Calculated properties

formula & space group & method & longitudinal wave speed c$_{L}$ in a polycrystal [km/s] & transverse sound velocity v$_{t}$ of the polycrystalline aggregate [km/s] & Θ$_{D}$ (elastic) [K] \\
\hline
monoclinic CdMgS$_{2}$Se$_{2}$Zn$_{2}$ & Pm & PBEsol & 4.541 & 2.236 & 263.1 \\